Crystal	Symmetry	Case	expt.	Functional	Electron affinity χ [eV]
Pt3Se4Te2 (0 1 0)	C2/m	3.9 Å film	-	PBEsol	4.8
hafnium oxide	-	thin film exposing the (101) face, about 9 Å thick	-	PW91	2.5
ilmenite-type zinc metastannate (0001)	R-3	19.1 Å film	-	PBE+D3(BJ)	5.5
C2K2Pt	-	thin film exposing the (11-20) face, about 10 Å thick (on the ordered crystal's own axes), with Cs for the outermost K	-	HSE06@PBE	0.9
magnesium oxide (1 1 0)	F-43m	6.4 Å film	MgO (Fm-3m): electron affinity = 1 eV	HSE06@PBE	2.4
HgK2O2 (1 0 0)	I4/mmm	7.8 Å film	-	PBEsol	1.5
MgSnN2	R3m	(11-20) surface, 5.1 Å film	-	LDA	5.1
GeSi3 (0 0 1)	P2/m	6.7 Å film, hydrogen-capped	-	r2SCAN	3.5
AlN4Sc3 (11-20)	R-3m	7.8 Å film	-	LDA	3.6
AlIn2N4Sc (0 1 0)	Cm	6.9 Å film	-	PBE	3.7
wurtzite AlAs	P63mc	(10-10) surface, 3.5 Å film	AlAs (F-43m): electron affinity = 3.5 eV (300 K)	r2SCAN	3.0
germanium diselenide (0 1 0)	Fdd2	16.1 Å film	-	r2SCAN	4.7
AgPS3	C2/m	(110) surface, 17.0 Å film	-	vdW-DF-cx	4.1
SnGeSeTe	R3m	(11-20) surface, 6.3 Å film	-	MS2	4.3
lithium zinc germanate (0 1 0)	C2/m	4.4 Å film	-	PBEsol	3.8
orthorhombic antimony selenide	-	2D sheet, 1 layer	Sb2Se3 (Pnma): electron affinity = 4.15 eV	PBEsol+D3	4.3